DFT results

Compound; Symmetry; System; Functional; Remark; Result
NaO2Br; P21/c; (010) surface, 11.3 Å film; r²SCAN+SOC; -; EA 2.17 eV
NbS₈TaW₂; #156; neutral Li interstitial defect (Liᵢ), 36-atom host supercell, chemical potentials taken from the elemental phases; rev-vdW-DF2; doubtful: it includes the strain energy of another functional's geometry; defect formation energy -1.01 eV
CdSnTe₄Zn₂; #82; -; r²SCAN+rVV10; -; formation energy per atom -0.32 eV/atom
ordered Ge₀.₄Si₀.₆; #15; (001)-oriented surface, slab thickness 9.3 Å, H-passivated; HSE06; -; "centre-to-centre vertical distance between the film's highest and lowest atoms other than hydrogen 8.749 angstrom; minimum pair distance r_min (H atoms omitted) 2.333 angstrom"
Co₆Cu₅Ru₃; #156; Au at the Ru position (AuRu) (site 2 of 3), with 16.7% gold; PBEsol; doubtful; "unit-cell parameter a 2.568 angstrom; length of lattice vector c 28.61 angstrom; mean distance between the dopant and its 12 nearest neighbours 2.666 angstrom; ΔV/V (per-atom volumes) 1.359 %"
Mn₂P₂Zr; #139; (100)-oriented surface, thickness t = 3.8 Å; r²SCAN; doubtful; work function 4.61 eV
Al₂La₆O; #225; neutral interstitial La (Laᵢ), 36 atoms/cell; r²SCAN+D3(BJ); -; N(E) within ~0.4 eV of EF 0.957 states/eV per atom
Ba₃Fe₂LaO₉; #164; neutral La-on-Ba antisite defect (LaBa) (12-fold site), 30 atoms/cell; PBEsol; -; "mean radial shift ⟨Δr⟩ of the defect's first neighbours (negative if inward) -0.059 angstrom; largest host-atom relaxation distance 0.295 angstrom"
B₄Nb₂Sc; #71; (010)-oriented surface, thickness t = 8.4 Å; PBEsol; -; γ_surf 3.98 J/m²
Co₃Ni₂Pd; #123; (110)-oriented surface, thickness t = 5.3 Å; PET-OMat-S (machine-learned potential); -; γ_surf 2.15 J/m²
BiPTi₂; #194; S at the P position (SP), 1 out of 8; HSE06; doubtful: it includes the strain energy of another functional's geometry; substitution energy E_sub -0.27 eV
AgHfPd₂; #123; (110)-oriented surface, thickness t = 7.2 Å; HSE06; -; calculated electronic band gap 0.00 eV
Hf₂S₅SeSn; -; In at the Hf position (InHf) (next to 6 S) in a sheet, 1 out of 6; r²SCAN; doubtful; work function 6.77 eV
Hf2Ta3Nb3C8; C2/m; Mn substituting for Hf, 1 in 4; r²SCAN; -; substitution energy E_sub 3.37 eV
Hg2SiS4; I-42m; (101) surface, 15.1 Å film; HSE06; -; γ_surf 0.12 J/m²
Cu₂LaMg; -; slab model of the (101̄0) surface, approx. thickness 8 Å, Au instead of the outermost Cu; LDA; -; calculated electronic band gap 0.00 eV
MoNb₂Se₂Te₄; #156; Bi at the Te position (BiTe) (site 3 of 4), 1 out of 16; OFR2; doubtful: it includes the strain energy of another functional's geometry; substitution energy E_sub 0.99 eV
AgAu₂CuSn₂; #71; (001)-oriented surface, thickness t = 6.8 Å; PBEsol; doubtful; work function 4.42 eV
Ba₂Cu₃O₆Tm; #123; -; r²SCAN+SOC; -; magnetization M 0.17 Bohr magnetons per atom
MoTaV; #129; (100)-oriented surface, thickness t = 6.2 Å; PBEsol; -; γ_surf 3.19 J/m²
AuLaSTe; #57; neutral interstitial Te (Teᵢ), 32-atom host supercell, chemical potentials taken from the elemental phases; HSE06; doubtful: it includes the strain energy of another functional's geometry; defect formation energy 2.37 eV
Ag₂CdGeSe₃Te; #8; (010)-oriented surface, thickness t = 16.8 Å; HSE06; -; calculated electronic band gap 1.45 eV
GeHfBr6; C2/m; -; WC; -; calculated electronic band gap 2.27 eV
Ni₂P₂Sc; #164; Ta at the Sc position (TaSc), 1 out of 6; HSE06; -; N(E) within ~0.4 eV of EF 0.501 states/eV per atom
Cd7Se5Te2; I-4m2; neutral Cd vacancy (site 4 of 4), 28-atom cell, from the pure elements; PBEsol; -; defect formation energy 2.27 eV
AlHf₂Ni₄Zn; #164; -; MS1; -; N(E) within ~0.4 eV of EF 0.577 states/eV per atom
Hf2Mn3Fe; P63/mmc; -; PBEsol; without LO-TO splitting; maximum zone-center phonon frequency (no LO-TO splitting) 320 cm⁻¹
Ge₂Hf₃; #127; (101)-oriented surface, thickness t = 9.7 Å; PBEsol; -; N(E) within ~0.2 eV of EF 0.832 states/eV per atom
AsGa₂InSb₂; #44; (010)-oriented surface, thickness t = 12.9 Å; r²SCAN; -; ionization potential 4.87 eV
SrAu4Zn6; P-6m2; Cd substituting for Au (9-fold site), 25% Cd; r²SCAN; doubtful: the k-mesh, or the interpolation on it, may be too coarse; "unit-cell parameter a 7.340 angstrom; length of lattice vector c 4.380 angstrom"
Ru2Cu7PtAl4; Amm2; -; MACE-MPA-0 (machine-learned potential); -; "isotropic shear modulus μ (Hill approximation) 23.70 GPa; Young's modulus (Voigt–Reuss–Hill average) 67.24 GPa; highest Γ-point phonon frequency of the simulation cell 340.8 cm⁻¹; RuCu₄Al₂–RuPt₄Al₂ mixing energy (I4mm endmembers as reference) -56.12 meV per atom; ν_VRH 0.419; polycrystalline longitudinal sound velocity 4.492 km s⁻¹"
INbO₂; #62; two-dimensional structure, 1 ML; HSE06+D3(BJ); -; calculated electronic band gap 1.76 eV